Relaxed structures from a DFT study of Ti on C's site at the 30° Shockley partial in C (Fd-3m)

They can include metastable forms and reference structures, such as a clean host or a free molecule. Learned potentials proposed many of the starting structures, and made any amorphous part.

The defect in the dipole's cell (C575Ti, charge +1, net moment 1 μB), relaxed in r2SCAN:
576
Lattice="13.4648 -12.3769 0.6472 12.7765 12.3769 -0.4994 0 0 10.0687" pbc="T T T"
C 7.861 4.342 -0.153
C 7.864 5.898 -0.161
C 10.813 3.85 -0.054
C 16.619 4.385 -0.082
C 16.61 5.915 -0.088
C 9.334 6.422 -0.097
C 18.055 6.433 -0.131
C 9.355 7.977 -0.066
C 9.402 1.78 -0.023
C 13.773 1.802 0.006
C 10.847 2.308 -0.017
C 15.208 2.323 -0.02
C 15.179 3.862 -0.049
C 12.267 4.367 -0.043
C 12.258 5.909 -0.049
C 13.712 6.421 -0.047
C 13.723 7.961 -0.029
C 10.831 8.487 -0.026
C 15.172 8.471 -0.041
C 10.886 10.034 0.034
C 15.197 10.01 -0.003
C 12.347 10.547 0.045
C 8.115 -0.294 0.134
C 9.507 0.236 0.075
C 8.141 -1.854 0.206
C 18.354 -4.427 0.323
C 6.736 -3.942 0.311
C 6.734 -2.455 0.303
C 5.28 -4.428 0.374
C 19.823 -4.112 0.459
C 3.853 -1.86 0.47
C 3.886 -0.283 0.563
C 2.506 0.249 0.629
C 2.628 1.812 0.747
C 21.66 -1.651 0.753
C 25.889 -0.26 0.772
C 24.473 0.274 0.813
C 4.128 2.311 0.808
C 21.59 -0.172 0.911
C 4.157 3.854 0.868
C 21.674 2.396 0.996
C 21.684 3.917 1.009
C 5.641 4.344 0.985
C 20.237 1.905 1.11
C 8.61 3.834 1.146
C 18.788 4.413 1.105
C 18.782 5.932 1.104
C 7.138 6.399 1.081
C 6.026 -0.438 1.203
C 7.182 1.741 1.158
C 15.947 1.813 1.238
C 8.639 2.289 1.19
C 17.375 2.345 1.19
C 13.002 3.855 1.224
C 17.35 3.881 1.163
C 10.072 4.36 1.185
C 14.449 4.371 1.212
C 10.067 5.908 1.179
C 14.438 5.909 1.206
C 11.53 6.422 1.207
C 15.885 6.423 1.184
C 11.547 7.968 1.231
C 15.89 7.955 1.197
C 13.008 8.479 1.243
C 14.574 -0.255 1.323
C 18.909 -0.219 1.282
C 11.656 0.251 1.33
C 16.005 0.27 1.291
C 11.592 1.795 1.265
C 13.035 2.314 1.254
C 13.049 10.024 1.29
C 14.5 10.537 1.286
C 11.754 -10.535 1.392
C 13.209 -10.026 1.391
C 13.24 -8.483 1.433
C 14.7 -7.977 1.449
C 11.786 -4.374 1.449
C 13.231 -3.859 1.438
C 13.195 -2.317 1.402
C 10.285 -1.816 1.416
C 14.635 -1.799 1.39
C 10.225 -0.273 1.359
C 7.346 0.2 1.353
C 10.352 -7.955 1.472
C 10.353 -6.424 1.48
C 14.709 -6.433 1.466
C 11.8 -5.912 1.46
C 16.17 -5.928 1.497
C 16.161 -4.376 1.484
C 8.885 -3.882 1.495
C 17.622 -3.863 1.525
C 8.859 -2.345 1.463
C 17.603 -2.307 1.458
C 19.036 -1.75 1.514
C 20.231 0.432 1.466
C 19.114 -6.477 1.631
C 7.456 -5.935 1.558
C 7.45 -4.416 1.555
C 6.009 -1.91 1.551
C 20.605 -4.43 1.726
C 4.558 -3.916 1.658
C 4.574 -2.393 1.674
C 22.1 -3.877 1.824
C 4.738 0.211 1.797
C 22.208 -2.311 1.928
C 1.788 -0.271 1.87
C 0.371 0.26 1.909
C 23.677 -1.82 1.976
C 23.765 -0.244 2.065
C 22.39 0.316 2.133
C 4.864 1.761 2.063
C 22.402 1.874 2.209
C 6.385 2.241 2.308
C 6.385 3.813 2.294
C 19.503 3.939 2.349
C 20.96 4.427 2.29
C 18.097 1.852 2.445
C 19.506 2.452 2.355
C 7.863 4.338 2.371
C 16.622 4.384 2.435
C 7.865 5.892 2.361
C 16.611 5.916 2.428
C 9.334 6.422 2.423
C 18.057 6.432 2.386
C 9.35 7.978 2.446
C 18.126 0.291 2.507
C 9.393 1.778 2.498
C 13.776 1.801 2.522
C 10.844 2.306 2.502
C 15.213 2.322 2.496
C 10.812 3.849 2.464
C 15.182 3.861 2.468
C 12.267 4.366 2.474
C 12.258 5.908 2.469
C 13.713 6.422 2.471
C 13.725 7.963 2.489
C 10.829 8.485 2.496
C 15.178 8.474 2.477
C 15.211 10.015 2.514
C 13.915 -10.549 2.637
C 12.456 -1.805 2.649
C 12.402 -0.261 2.596
C 16.731 -0.244 2.569
C 9.467 0.238 2.606
C 13.835 0.258 2.572
C 10.892 10.032 2.562
C 12.348 10.546 2.575
C 11.057 -10.003 2.679
C 15.386 -10.037 2.659
C 11.074 -8.469 2.712
C 15.422 -8.494 2.709
C 12.523 -7.963 2.702
C 12.527 -6.424 2.715
C 13.98 -5.915 2.718
C 9.616 -4.386 2.741
C 13.967 -4.373 2.707
C 11.055 -3.864 2.708
C 15.419 -3.859 2.717
C 11.022 -2.325 2.675
C 15.382 -2.316 2.672
C 8.118 -1.836 2.727
C 16.826 -1.793 2.669
C 8.023 -0.302 2.662
C 16.897 -7.994 2.758
C 8.183 -6.435 2.793
C 16.908 -6.442 2.775
C 9.628 -5.916 2.751
C 18.38 -5.935 2.845
C 18.379 -4.369 2.825
C 6.716 -3.899 2.833
C 6.701 -2.354 2.824
C 19.871 -2.271 2.848
C 5.277 -4.42 2.892
C 19.862 -3.847 2.902
C 3.888 -1.859 2.986
C 21.427 -1.772 3.132
C 3.992 -0.303 3.068
C 2.554 0.245 3.129
C 20.277 0.431 3.165
C 25.881 -0.26 3.305
C 21.596 -0.213 3.332
C 24.463 0.275 3.344
C 2.641 1.81 3.258
C 4.134 2.306 3.32
C 4.163 3.857 3.381
C 20.258 1.905 3.533
C 21.681 2.404 3.494
C 21.687 3.921 3.522
C 5.644 4.351 3.498
C 18.788 4.414 3.631
C 18.782 5.933 3.628
C 7.123 6.437 3.573
C 18.97 -0.205 3.738
C 7.16 1.733 3.685
C 8.632 2.283 3.711
C 17.374 2.344 3.71
C 8.605 3.831 3.665
C 13.002 3.855 3.74
C 17.35 3.882 3.684
C 10.07 4.359 3.703
C 14.448 4.372 3.728
C 10.064 5.909 3.696
C 14.438 5.909 3.722
C 11.529 6.422 3.726
C 15.884 6.423 3.701
C 11.544 7.966 3.748
C 15.889 7.953 3.715
C 14.571 -0.255 3.846
C 11.658 0.252 3.838
C 16 0.267 3.814
C 11.593 1.795 3.779
C 15.946 1.813 3.758
C 13.035 2.314 3.77
C 13.008 8.479 3.761
C 13.051 10.023 3.807
C 14.504 10.537 3.802
C 11.753 -10.535 3.915
C 13.208 -10.024 3.912
C 13.193 -2.318 3.919
C 10.286 -1.816 3.926
C 14.634 -1.8 3.906
C 10.232 -0.272 3.866
C 7.27 0.199 3.938
C 13.24 -8.482 3.951
C 10.353 -7.953 3.988
C 14.701 -7.974 3.967
C 10.354 -6.423 3.998
C 14.711 -6.43 3.983
C 11.8 -5.911 3.978
C 16.175 -5.92 4.013
C 11.785 -4.374 3.967
C 16.165 -4.37 3.998
C 8.886 -3.882 4.006
C 13.23 -3.859 3.955
C 17.632 -3.849 4.035
C 8.861 -2.345 3.974
C 17.604 -2.296 3.971
C 19.082 -1.745 3.989
C 19.118 -6.458 4.141
C 7.456 -5.935 4.068
C 7.45 -4.416 4.062
C 20.596 -4.368 4.214
C 4.554 -3.919 4.18
C 4.564 -2.4 4.21
C 5.984 -1.906 4.161
C 22.079 -3.866 4.335
C 22.116 -2.311 4.402
C 1.8 -0.272 4.377
C 4.659 0.218 4.38
C 0.381 0.26 4.416
C 23.616 -1.812 4.465
C 5.97 -0.435 4.526
C 23.699 -0.246 4.587
C 22.257 0.303 4.643
C 4.843 1.772 4.591
C 22.357 1.861 4.721
C 6.378 2.255 4.827
C 6.381 3.822 4.809
C 20.962 4.42 4.806
C 19.538 2.354 4.866
C 19.521 3.898 4.861
C 7.857 4.35 4.881
C 16.618 4.388 4.949
C 7.856 5.916 4.867
C 16.609 5.917 4.944
C 9.327 6.43 4.936
C 18.055 6.434 4.903
C 18.209 0.304 5.01
C 9.402 1.779 5.012
C 13.771 1.802 5.037
C 18.116 1.838 4.954
C 10.847 2.308 5.017
C 15.207 2.324 5.011
C 10.813 3.851 4.981
C 15.178 3.863 4.983
C 12.267 4.367 4.991
C 12.258 5.908 4.986
C 13.712 6.421 4.988
C 9.34 7.985 4.959
C 13.722 7.961 5.006
C 10.818 8.488 5.007
C 15.172 8.471 4.994
C 15.199 10.01 5.033
C 12.393 -0.261 5.112
C 16.763 -0.241 5.072
C 9.507 0.235 5.11
C 13.824 0.259 5.088
C 10.861 10.033 5.06
C 12.336 10.547 5.079
C 13.92 -10.549 5.152
C 11.038 -10.015 5.196
C 15.39 -10.037 5.174
C 11.066 -8.474 5.229
C 15.425 -8.494 5.224
C 12.519 -7.966 5.219
C 12.526 -6.426 5.232
C 13.98 -5.915 5.234
C 13.966 -4.372 5.222
C 11.052 -3.864 5.225
C 15.42 -3.857 5.23
C 11.017 -2.324 5.191
C 15.381 -2.312 5.182
C 8.141 -1.854 5.24
C 12.45 -1.805 5.164
C 16.833 -1.785 5.177
C 8.115 -0.294 5.168
C 16.899 -7.992 5.273
C 8.18 -6.433 5.31
C 16.909 -6.439 5.29
C 9.626 -5.916 5.269
C 9.613 -4.385 5.258
C 18.375 -4.362 5.338
C 6.736 -3.941 5.345
C 6.734 -2.455 5.337
C 18.38 -5.928 5.359
C 5.28 -4.428 5.408
C 19.849 -3.829 5.413
C 19.85 -2.249 5.37
C 3.855 -1.86 5.506
C 3.887 -0.283 5.598
C 21.377 -1.765 5.652
C 2.507 0.251 5.663
C 25.883 -0.261 5.807
C 24.462 0.27 5.844
C 2.63 1.815 5.781
C 4.129 2.314 5.842
C 21.506 -0.212 5.911
C 4.159 3.86 5.901
C 21.668 2.394 6.027
C 21.682 3.916 6.042
C 5.642 4.354 6.015
C 20.23 1.912 6.141
C 18.786 4.417 6.137
C 18.782 5.934 6.137
C 7.117 6.441 6.088
C 6.026 -0.438 6.237
C 7.182 1.741 6.191
C 8.639 2.29 6.223
C 17.367 2.358 6.214
C 8.608 3.836 6.176
C 17.347 3.887 6.191
C 10.07 4.363 6.218
C 14.448 4.372 6.245
C 10.063 5.913 6.211
C 14.438 5.909 6.24
C 11.527 6.424 6.241
C 15.885 6.424 6.218
C 15.891 7.955 6.231
C 18.879 -0.186 6.315
C 15.994 0.275 6.316
C 11.591 1.795 6.299
C 15.941 1.819 6.266
C 13.033 2.314 6.288
C 13.002 3.855 6.257
C 11.54 7.969 6.262
C 13.004 8.48 6.276
C 13.044 10.024 6.32
C 14.498 10.537 6.318
C 11.751 -10.538 6.425
C 13.208 -10.026 6.425
C 13.188 -2.317 6.431
C 10.285 -1.816 6.45
C 14.623 -1.798 6.414
C 10.225 -0.273 6.393
C 14.566 -0.253 6.351
C 7.346 0.2 6.387
C 11.655 0.252 6.363
C 13.239 -8.484 6.467
C 10.35 -7.956 6.506
C 14.701 -7.975 6.482
C 10.352 -6.425 6.514
C 14.709 -6.431 6.499
C 11.799 -5.912 6.494
C 16.172 -5.922 6.529
C 11.784 -4.375 6.483
C 16.158 -4.372 6.513
C 8.885 -3.881 6.529
C 13.229 -3.859 6.47
C 17.617 -3.849 6.548
C 8.859 -2.345 6.498
C 17.572 -2.298 6.482
C 19.03 -1.736 6.486
C 20.211 0.44 6.488
C 7.456 -5.933 6.592
C 7.449 -4.415 6.59
C 6.01 -1.91 6.586
C 19.114 -6.456 6.657
C 20.588 -4.361 6.732
C 4.558 -3.916 6.692
C 4.574 -2.393 6.708
C 4.739 0.211 6.831
C 22.072 -3.865 6.855
C 22.107 -2.318 6.915
C 1.787 -0.271 6.903
C 0.369 0.26 6.941
C 23.618 -1.815 6.973
C 23.74 -0.25 7.086
C 22.356 0.286 7.146
C 4.864 1.762 7.096
C 22.389 1.862 7.233
C 6.384 2.242 7.34
C 6.383 3.815 7.323
C 20.958 4.429 7.323
C 19.499 2.46 7.384
C 19.501 3.943 7.382
C 7.86 4.342 7.393
C 7.859 5.9 7.377
C 18.057 6.433 7.421
C 18.087 0.345 7.51
C 9.393 1.779 7.531
C 18.079 1.876 7.463
C 10.844 2.306 7.535
C 15.209 2.324 7.529
C 10.811 3.85 7.497
C 15.18 3.863 7.501
C 12.266 4.367 7.508
C 16.621 4.386 7.468
C 12.257 5.909 7.502
C 16.611 5.916 7.462
C 9.328 6.427 7.454
C 13.712 6.422 7.504
C 9.339 7.985 7.478
C 13.724 7.963 7.521
C 10.82 8.489 7.525
C 15.177 8.474 7.51
C 15.21 10.015 7.546
C 12.4 -0.26 7.629
C 16.704 -0.226 7.592
C 9.467 0.238 7.64
C 13.831 0.259 7.605
C 13.774 1.803 7.555
C 10.873 10.035 7.572
C 12.338 10.548 7.593
C 13.914 -10.549 7.67
C 11.049 -10.011 7.709
C 15.386 -10.037 7.693
C 11.07 -8.472 7.744
C 15.421 -8.495 7.742
C 12.52 -7.965 7.735
C 12.525 -6.426 7.748
C 13.963 -4.374 7.739
C 11.054 -3.864 7.742
C 15.412 -3.858 7.746
C 11.021 -2.325 7.709
C 15.354 -2.312 7.69
C 12.454 -1.804 7.682
C 16.774 -1.783 7.677
C 8.024 -0.302 7.696
C 16.895 -7.994 7.791
C 8.182 -6.434 7.827
C 16.904 -6.442 7.808
C 9.627 -5.916 7.786
C 13.978 -5.916 7.751
C 9.616 -4.386 7.775
C 19.77 -2.239 7.836
C 8.118 -1.836 7.762
C 18.373 -5.934 7.875
C 5.277 -4.419 7.926
C 18.36 -4.369 7.854
C 6.717 -3.899 7.867
C 19.817 -3.832 7.925
C 6.701 -2.354 7.859
C 3.888 -1.86 8.019
C 3.991 -0.303 8.102
C 21.417 -1.744 8.173
C 2.553 0.244 8.161
C 20.253 0.438 8.186
C 25.876 -0.26 8.331
C 2.639 1.808 8.292
C 21.578 -0.206 8.37
C 24.458 0.274 8.369
C 4.133 2.304 8.353
C 4.159 3.852 8.414
C 21.676 2.402 8.523
C 5.641 4.344 8.529
C 20.249 1.907 8.564
C 21.685 3.92 8.553
C 7.126 6.406 8.594
C 18.892 -0.144 8.71
C 7.16 1.734 8.718
C 8.632 2.284 8.743
C 17.368 2.351 8.744
C 8.605 3.832 8.695
C 17.348 3.884 8.72
C 10.07 4.359 8.735
C 18.787 4.415 8.667
C 10.064 5.909 8.728
C 18.782 5.933 8.663
C 15.884 6.422 8.736
C 15.888 7.953 8.749
C 18.84 -1.606 8.802
C 15.991 0.273 8.849
C 11.593 1.795 8.814
C 15.941 1.817 8.794
C 13.035 2.314 8.805
C 13.002 3.855 8.774
C 14.448 4.371 8.763
C 14.437 5.909 8.757
C 11.529 6.423 8.757
C 11.544 7.968 8.779
C 13.007 8.479 8.792
C 13.047 10.023 8.834
C 14.502 10.537 8.831
C 11.75 -10.536 8.944
C 13.206 -10.025 8.944
C 14.627 -1.798 8.94
C 10.232 -0.271 8.9
C 14.566 -0.253 8.881
C 11.659 0.252 8.873
C 13.238 -8.483 8.984
C 10.352 -7.954 9.021
C 14.699 -7.976 9
C 10.353 -6.424 9.032
C 14.707 -6.431 9.016
C 11.8 -5.912 9.012
C 16.169 -5.925 9.046
C 11.785 -4.374 9.001
C 16.159 -4.372 9.033
C 8.886 -3.882 9.041
C 13.23 -3.859 8.989
C 8.861 -2.345 9.009
C 13.191 -2.317 8.954
C 17.524 -2.278 8.967
C 10.287 -1.816 8.962
C 7.27 0.199 8.971
C 7.456 -5.935 9.102
C 7.45 -4.416 9.097
C 17.619 -3.849 9.064
C 19.107 -6.472 9.171
C 4.554 -3.92 9.214
C 4.564 -2.401 9.244
C 5.984 -1.907 9.196
C 20.588 -4.429 9.268
C 22.093 -3.872 9.391
C 1.799 -0.272 9.409
C 4.658 0.217 9.414
C 0.38 0.259 9.447
C 22.189 -2.294 9.456
C 23.65 -1.803 9.491
C 5.97 -0.435 9.56
C 23.712 -0.236 9.615
C 4.842 1.771 9.626
C 22.274 0.323 9.678
C 22.361 1.869 9.751
C 6.38 3.818 9.844
C 20.962 4.418 9.841
C 6.377 2.253 9.862
C 19.537 2.35 9.904
C 19.522 3.896 9.897
Ti 20.107 -2.351 10.006
C 18.2 0.309 10.045
C 18.113 1.838 9.994
C 12.394 -0.261 10.149
C 16.759 -0.238 10.111
C 13.826 0.258 10.126
C 13.918 -10.551 10.184
C 11.04 -10.011 10.228
C 15.386 -10.041 10.208
C 11.019 -2.324 10.227
C 15.379 -2.311 10.223
C 12.453 -1.804 10.202
C 16.821 -1.782 10.215
C 11.067 -8.473 10.262
C 15.42 -8.501 10.258
C 12.52 -7.966 10.253
C 16.889 -8.006 10.307
C 16.894 -6.463 10.325
C 8.181 -6.434 10.345
C 12.526 -6.426 10.266
C 9.626 -5.917 10.303
C 13.98 -5.915 10.269
C 9.613 -4.385 10.293
C 13.967 -4.372 10.258
C 11.053 -3.864 10.26
C 15.42 -3.857 10.269
C 18.349 -5.971 10.393
